Calculated properties

Q: What does HISS give for a sheet of TeSe2 (R-3m, rhombohedral) (5-layer)?
A: The calculated lowest direct bandgap is 0.940 eV.

Q: What does HSE06 give for a (010)-oriented surface of CuHgInTe3 (Cm, monoclinic) (film 6.7 angstroms in thickness)?
A: The calculated lowest direct bandgap is 1.453 eV.

Task: estimate the HSE12 result for the (100) surface of Cu2InAlSe4 (I-42m) (11.3 Å film).
Answer: calculated lowest direct bandgap 1.635 eV

Q: What does sX-LDA give for a (11-20)-oriented surface of PbCdSnS3 (P3m1, trigonal) (film 6.0 angstroms in thickness)?
A: The calculated lowest direct bandgap is 0.801 eV.